MgGaAlSe₂Te₂ in C2
functional: GGA-PBEsol
remark: without LO-TO splitting
highest zone-center phonon: 352 cm⁻¹